Simulation summary

MnRh6Pt (Pmmm), neutral H interstitial, 32-atom cell by r2SCAN => largest shift of a host atom 0.035 Å
Ni₃Co₈ (C2/m, No. 12) by SOGGA => density of states within about 0.4 eV of the Fermi level 1.108 states/eV per atom, spin polarisation near the Fermi level -66.72 %, largest spin moment on one atom 1.688 μB
PdIrGe (100) (P4/nmm, No. 129), 7.7 Å thick layer by r2SCAN => mean distance to the nearest neighbour 2.447 Å, distance between the film's outermost nuclei 5.952 Å, shortest distance between two atoms 2.441 Å
Ga₂ZnSr (001) (Cmcm, No. 63), 6.7 Å thick layer by optPBE-vdW (remark: doubtful: it includes the strain energy of another functional's geometry) => surface energy 0.65 J/m²